Calculated properties

| compound | system | method | remark | free-surface segregation energy from a substitutional site in bulk Mo (negative if bound) (solute at its most stable site on either fracture surface) [eV] |
|---|---|---|---|---|
| Ag at the [1-10] Σ11 (332) symmetric tilt grain boundary in bcc Mo | one solute atom per 0.93 nm² | r2SCAN | not checked against measurements | -2.29 |